Calculated properties

amorphous WO3 surface bearing 4.1 OH groups per square nanometer, a model of the native oxide on W metal, inhibitor layer of pyridine (bound by pyridine + H* → C5H6N*), in-plane cell area 1.46 nm² by r2SCAN+rVV10 (remark: this method missed its lab check on layers' densities and losses; one patch of a glass that a learned potential made; this layer may not form) → reaction energy per added molecule (from 0 to 0.7 per nm²) -1.38 eV
clean (111) surface of copper, inhibitor layer of 1,2-ethanedithiol (bound by ethanedithiol → C2H5S2* + ½ H2), in-plane cell area 1.48 nm² by optB88-vdW//r2SCAN+rVV10 (remark: r2SCAN+rVV10 missed its lab check on layers' densities and losses) → reaction energy per added molecule (from 4 to 4.7 per nm²) -1.43 eV, reaction energy per added molecule (from 4.7 to 5.4 per nm²) -1.04 eV, reaction energy per added molecule (from 5.4 to 6.1 per nm²) -1.43 eV, reaction energy per added molecule (from 6.1 to 6.7 per nm²) 1.03 eV
bare GaN(10-10) surface, ordered monolayer of the thiol C8H18S (R-SH → RS* + H*, R = octyl, H* on a surface anion) by BEEF-vdW on rev-vdW-DF2 geometries (remark: not checked against measurements; a small difference, which magnifies errors) → reaction energy per added molecule (on going from 2.43 to 3.04 per nm², negative if favourable) -2.7 eV, reaction energy per added molecule (on going from 3.04 to 4.06 per nm², negative if favourable) -2.9 eV
pristine (110) facet of Mo, ordered monolayer of the phosphonic acid C6H7O3P (R-PO(OH)2 → RPO3* + H2, R = phenyl) by rev-vdW-DF2 (remark: not checked against measurements; a small difference, which magnifies errors) → reaction energy per added molecule (on going from 3.58 to 4.09 per nm², negative if favourable) -3.3 eV, reaction energy per added molecule (on going from 4.09 to 4.77 per nm², negative if favourable) -1.2 eV
anatase-type TiO2 with a clean exposed (101) plane, ordered monolayer of the phosphonic acid C2H7O3P (R-PO(OH)2 → RPO3H* + H*, R = ethyl, H* on a surface anion) by rev-vdW-DF2 (remark: not checked against measurements; a small difference, which magnifies errors; at one density or more, protons moved, so the layer isn't quite the equation's product) → reaction energy per added molecule (on going from 3.45 to 5.17 per nm², negative if favourable) -1.3 eV
amorphous SiO2 with 4.1 OH per nm², inhibitor layer of FC6H4NH2 (bound by FC6H4NH2 + OH* → C6H5NF* + H2O), 1.45 nm² cell by rev-vdW-DF2//r2SCAN+rVV10 (remark: r2SCAN+rVV10 missed its lab check on layers' densities and losses; one patch of a glass that a learned potential made; the full layer is unfavourable at 200 °C and 100 Pa; the slab has a lower form; this layer may not form) → reaction energy per added molecule (from 2.8 to 3.4 per nm²) 0.29 eV, reaction energy per added molecule (from 3.4 to 4.1 per nm²) 0.91 eV
pristine m-HfO2(-111), ordered monolayer of the alcohol C18H38O (R-OH → RO* + H*, R = octadecyl, H* on a surface anion) by optB88-vdW on rev-vdW-DF2 geometries (remark: not checked against measurements; a small difference, which magnifies errors; at one density or more, protons moved, so the layer isn't quite the equation's product) → reaction energy per added molecule (on going from 2.29 to 4.58 per nm², negative if favourable) -3.3 eV
bare Cu2O(111) surface, ordered monolayer of the carboxylic acid C13H26O2 (R-COOH → RCOO* + H*, R = dodecyl, H* on a surface anion) by BEEF-vdW on rev-vdW-DF2 geometries (remark: not checked against measurements; a non-stoichiometric surface may be more stable; a small difference, which magnifies errors; at one density or more, not every molecule is bonded to the surface; at one density or more, protons moved, so the layer isn't quite the equation's product; at one density or more, includes a rearrangement of the surface) → reaction energy per added molecule (on going from 3.23 to 4.84 per nm², negative if favourable) -0.8 eV